Simulation summary

Q: What does LAK on r2SCAN geometries give for β-Ga2O3 (C2/m) with W on 2.5% of the Ga sites (9.5×10²⁰ cm⁻³) (periodic array of neutral dopants, site beside 6 O, at the undoped r2SCAN lattice, no spin-orbit coupling) (remark: not checked against measurements; dopant states pin the Fermi level, so the carrier count is an estimate)?
A: The calculated mean energy of the majority-spin W d level in the gap (above the valence band edge) is 2.95 eV, the calculated bottom of the majority-spin W d level in the gap (above the valence band edge) is 2.93 eV, the calculated top of the majority-spin W d level in the gap (above the valence band edge) is 2.95 eV, the filling of the majority-spin W d level in the gap is 100 % and the share on W of the majority-spin W d level in the gap is 80 %.

Q: What does TASK on r2SCAN geometries give for P42/mnm SnO2 containing 5.7×10²⁰ W atoms/cm³ in place of 2.08% of the Sn atoms (periodically repeated neutral dopants, lattice constants fixed at the undoped r2SCAN values, no SOC) (remark: not checked against measurements; dopant states pin the Fermi level, so the carrier count is an estimate)?
A: The calculated mean energy of the majority-spin W d level in the gap (above the valence band edge) is 1.77 eV, the calculated bottom of the majority-spin W d level in the gap (above the valence band edge) is 1.77 eV, the calculated top of the majority-spin W d level in the gap (above the valence band edge) is 1.77 eV, the filling of the majority-spin W d level in the gap is 100 % and the share on W of the majority-spin W d level in the gap is 71 %.

Q: What does DFT (r2SCAN) give for W-doped SnO2 (P42/mnm, 4.17% of Sn sites substituted, 1.1×10²¹ cm⁻³) (periodically repeated neutral dopants, lattice constants fixed at the undoped r2SCAN values, no SOC) (remark: not checked against measurements; dopant states pin the Fermi level, so the carrier count is an estimate)?
A: The calculated mean energy of the majority-spin W d level in the gap (above the valence band edge) is 1.69 eV, the calculated bottom of the majority-spin W d level in the gap (above the valence band edge) is 1.68 eV, the calculated top of the majority-spin W d level in the gap (above the valence band edge) is 1.70 eV, the filling of the majority-spin W d level in the gap is 100 % and the share on W of the majority-spin W d level in the gap is 71 %.

Task: estimate the LAK on r2SCAN geometries result for P42/mnm SnO2 containing 8.6×10²⁰ W atoms/cm³ in place of 3.12% of the Sn atoms (periodically repeated neutral dopants, lattice constants fixed at the undoped r2SCAN values, no SOC) (remark: not checked against measurements).
Answer: calculated mean energy of the majority-spin W d level in the gap (above the valence band edge) 1.51 eV, calculated bottom of the majority-spin W d level in the gap (above the valence band edge) 1.50 eV, calculated top of the majority-spin W d level in the gap (above the valence band edge) 1.52 eV, filling of the majority-spin W d level in the gap 100 % and share on W of the majority-spin W d level in the gap 70 %